First-principles data

[PET-OMat-S (machine-learned potential)] TaTiNbW4Cr in No. 8: V/N = 16.1 A^3/atom
[DFT (LDA)] ordered Zr0.5Ti0.5Se2 in No. 10, bismuth dopant on a selenium site (next to 2 Ti and 1 Zr), 12.5% Bi: near-Fermi-level density of states (DOS, window half-width ≈ 0.4 eV) = 0.468 states/eV per atom
[DFT-PBEsol] Cs2Sn2Bi2I3Br9 in No. 1: enthalpy of mixing ΔH_mix from the P-31c end members CsSnBiBr6 and CsSnBiI6 = -0.805 meV/atom
[DFT-r2SCAN] Hf4RuRh3 (100) surface in No. 139, 4.5 Å film: near-Fermi-level density of states (DOS, window half-width ≈ 0.2 eV) = 0.644 states/eV per atom